- Tl4ZrSe4 [No. 12], two-dimensional structure, 2-layer-thick film: r2SCAN+rVV10 electron affinity χ 3.34 eV
- ordered Cd0.2Zn0.8S0.8Te0.2 [No. 5]: r²SCAN unit cell dimension a 5.630 Å, b 28.13 Å, lattice parameter c 3.961 Å, ρ 4.699 g/cm^3, average nearest-neighbor distance 2.399 Å, mean interatomic distance between sulfur and its 4 nearest neighbouring atoms 2.384 Å
- KAu2PSe4 [No. 23]: HSE06 onset of the high-absorption region (α ≥ 10/μm) 3.031 eV, reflectivity at 589 nm 21.48 %, RI at 589 nm 2.727, optical constant k at λ = 589 nm 0.035, RI at 193 nm 1.956, optical constant k at λ = 193 nm 1.316
- AgAl4 [I4/mmm], (101) surface, 11.4 Å film: mBEEF (remark: doubtful) DOS near EF (about ±0.2 eV) 0.397 states/eV per atom
- MnPd5As [No. 123], substitutional Si impurity at the As site (Si_As), 1 of 4 replaced: HSE06 DOS near EF (about ±0.4 eV) 0.242 states/eV per atom, spin polarization near EF 17.80 %, total spin moment ms of the cell 18.62 Bohr magnetons, maximum local spin moment 4.529 Bohr magnetons
- BaAg2Sb2 [No. 67], substitutional Ca impurity at the Ba site (Ca_Ba), 1 of 6 replaced: r²SCAN unit cell dimension a 6.764 Å, b 6.745 Å, lattice parameter c 11.85 Å, average of the 16 shortest interatomic distances from the doping site 3.716 Å, relative change in mean atomic volume -1.087 %
- In6AsSb5 [C2], Si substituting for As, 1 in 4: HSE06 theoretical widest gap in the density of states around EF 0.261 eV, theoretical highest occupied to lowest unoccupied eigenvalue gap 0.000 eV
- (0 1 0) Pb3SSe2 surface [No. 11], 8.5 Å thick film: PBEsol ionisation energy 4.66 eV
- (1 1 0) HfZrCoNi surface [No. 38], 7.6 Å thick film: r²SCAN surface energy γ 1.97 J m⁻²
- Pd4Au3 [No. 71]: r²SCAN DOS near EF (about ±0.2 eV) 1.041 states/eV per atom
- ordered CuInTe0.75Se0.25S [No. 1]: HSE06 (remark: doubtful: the k-mesh, or the interpolation on it, may be too coarse) CuInSeS–CuInTeS mixing energy (P1 endmembers as reference) 6.568 meV per atom
- K2PbHgCl6 [No. 146], substitutional Sr impurity at the K site (Sr_K) (site 2 of 2), 1 of 6 replaced: r2SCAN+rVV10 total spin moment ms of the cell 1 Bohr magnetons, maximum local spin moment 0.412 Bohr magnetons
- (11-20) Pt3Cu4Al surface [No. 160], 4.1 Å thick film: PBEsol DOS near EF (about ±0.2 eV) 0.946 states/eV per atom
- PtSSe [No. 12], two-dimensional structure, 2-layer-thick film: HSE12 ionisation energy 6.02 eV
- La2Pd2Ge [No. 127]: PBEsol lowest optical-branch frequency at the BZ center (negative for an imaginary mode) 28.75 cm⁻¹
- Y16Sc3Al5O36 [No. 1]: DD-PBE0 theoretical band-gap energy 6.35 eV
- HfZr3Cl8 [Cm]: optB88-vdW (remark: doubtful: it includes the strain energy of another functional's geometry) E_f -1.90 eV/atom
- Ta2Nb2C3, thin (11-20)-oriented layer, around 8 Å in thickness, indices relative to the ordered structure's axes, outermost Ta exchanged for W: r²SCAN WF 3.96 eV
- KSrSb [P63/mmc]: r²SCAN theoretical band-gap energy 0.95 eV
- Sn5CdTe3Se3 [No. 1]: BEEF-vdW (remark: doubtful) CBM effective mass 0.22 m₀
- molybdenum mononitride (MoN) [No. 63]: HSE06 theoretical band-gap energy 0.00 eV; vs expt.: MoN (hexagonal, ordered, P63mc): band gap 0 eV (a metal, no gap)
- (1 1 0) CaZn2Al2 surface [No. 129], 8.3 Å thick film: LDA (remark: doubtful: it includes the strain energy of another functional's geometry) surface energy γ 1.20 J m⁻²
- HfZrAsP [R3m]: PET-OMat-S (machine-learned potential) K0 130 GPa
- (0 0 1) WCr surface [No. 129], 6.0 Å thick film: r²SCAN average nearest-neighbor distance 2.466 Å, film thickness (nucleus to nucleus) 4.036 Å, shortest interatomic distance d_min 2.466 Å
- (1 1 0) BaCd2 surface [No. 74], 4.4 Å thick film: HSE12 ionisation energy 2.67 eV
- AuAg2 [No. 139], substitutional Pt impurity at the Ag site (Pt_Ag), 1 of 18 replaced: r²SCAN (remark: doubtful) DOS near EF (about ±0.4 eV) 0.238 states/eV per atom
- W2RuNi [I4/mmm]: r2SCAN+rVV10 DOS near EF (about ±0.2 eV) 0.433 states/eV per atom, average electron speed at the Fermi level 6.805 10⁵ m/s
- AuSn3 [C2], neutral Au interstitial, 32-atom cell, Sn-rich: r²SCAN (remark: doubtful: it includes the strain energy of another functional's geometry) defect formation enthalpy ΔHf 0.07 eV
- Sr3Cu2Zn2As4 [No. 164], substitutional Hg impurity at the Cu site (Hg_Cu), 1 of 6 replaced: r²SCAN unit cell dimension a 4.266 Å, lattice parameter c 15.94 Å, average of the 3 shortest interatomic distances from the doping site 2.653 Å, relative change in mean atomic volume 2.240 %
- (0 0 1) YScPd surface [No. 62], 8.3 Å thick film: WC (remark: doubtful: it includes the strain energy of another functional's geometry) surface energy γ 1.41 J m⁻²
- CsVSe2 [No. 15]: HSEsol theoretical band-gap energy 0.98 eV
- Ta3Bi2S6 [No. 193]: GAM DOS near EF (about ±0.4 eV) 0.379 states/eV per atom